PET-OMAD-S (machine-learned potential) predicts that BaSrGe (#216) has a shear modulus (Hill average) of 10.31 GPa, a Young's modulus (Hill average) of 27.17 GPa, an elastic constant C11 of 52.92 GPa, an elastic constant C12 of 10.93 GPa, an elastic constant C44 of 6.12 GPa and a Poisson's ratio (Hill average) of 0.318.
SevenNet-l3i5 (machine-learned potential) predicts that NbWMo4 (Cmm2) has a shear modulus (Hill average) of 49.53 GPa, a Young's modulus (Hill average) of 139.6 GPa, a Poisson's ratio (Hill average) of 0.409, a longitudinal speed of sound in a polycrystal of 5.344 km/s, a transverse speed of sound in a polycrystal of 2.100 km/s and an elastic Debye temperature of 279.6 K.
PET-OMat-S (machine-learned potential) predicts that SrAu4Sb (#216) has a shear modulus (Hill average) of 18.48 GPa, a Young's modulus (Hill average) of 51.53 GPa, an elastic constant C11 of 100.3 GPa, an elastic constant C12 of 71.51 GPa, an elastic constant C44 of 21.86 GPa and a Poisson's ratio (Hill average) of 0.394.
PBEsol gives Ga3Al3P4Bi2 (#25) a shear modulus (Hill average) of 36.55 GPa, a Young's modulus (Hill average) of 92.90 GPa, a Poisson's ratio (Hill average) of 0.271, a longitudinal speed of sound in a polycrystal of 4.869 km/s and a transverse speed of sound in a polycrystal of 2.730 km/s.
PET-OMat-S (machine-learned potential) gives Mg2InAl3O8 (#166) a shear modulus (Hill average) of 66.75 GPa, a Young's modulus (Hill average) of 176.0 GPa, an elastic constant C11 of 276.7 GPa, an elastic constant C12 of 114.3 GPa, an elastic constant C13 of 82.23 GPa and an elastic constant C33 of 346.1 GPa.
PET-OMAD-S (machine-learned potential) predicts that Hf3SnO8 (#215) has a shear modulus (Hill average) of 27.99 GPa, a Young's modulus (Hill average) of 80.57 GPa, an elastic constant C11 of 264.7 GPa, an elastic constant C12 of 199.7 GPa, an elastic constant C44 of 25.32 GPa and a Poisson's ratio (Hill average) of 0.439.
PBEsol predicts that In4GaP4Sb (#44) has a shear modulus (Hill average) of 29.69 GPa, a Young's modulus (Hill average) of 76.92 GPa, a Poisson's ratio (Hill average) of 0.295, a Vickers hardness (empirical estimate) of 4.483 GPa, a longitudinal speed of sound in a polycrystal of 4.537 km/s and a transverse speed of sound in a polycrystal of 2.445 km/s.
PBEsol predicts that HfRuIrAl (#216) has a shear modulus (Hill average) of 124.7 GPa, a Young's modulus (Hill average) of 317.6 GPa, an elastic constant C11 of 404.5 GPa, an elastic constant C12 of 149.1 GPa, an elastic constant C44 of 122.7 GPa and a Poisson's ratio (Hill average) of 0.274.